DFT results

At the r²SCAN+rVV10 level, the etch step (*C)2(*CF)CF + H(g) → (*C)2CHF + *CF• (H• breaking the C-C dimer bond) on F-terminated diamond(100)-(2×1) with one F per dimer atom (1.01 nm² supercell) shows a Bader charge on the reacting H atom in the transition state of 0.19 e.
According to r²SCAN+rVV10, the etch step *OH + *OH → *O + H2O(g) (H2O forming from OH and a neighbouring OH; once the site has reacted with 2 HCl) on clean alpha-Al2O3 (1-102) (cell area 1.22 nm²) (remark: charges from the smooth valence density) has a Bader charge on the reacting H in the TS of 0.67 e.
According to r²SCAN+rVV10, the reaction O-H* + Ga(NMe2)3 → O-Ga(NMe2)2* + HNMe2 (first ligand exchange) on β-phase Ga2O3(010) surface after hydroxylation, with areal densities of 5.8 nm⁻² for terminal OH and 5.8 nm⁻² for bridging OH (1.37 nm² supercell) (remark: the saddle covers only a later part of the step) has a Bader charge on the reacting H atom in the transition state of 0.43 e, a Bader charge on the reacting Ga atom in the transition state of 1.81 e and a Bader charge on the reacting N atom in the transition state of -1.12 e.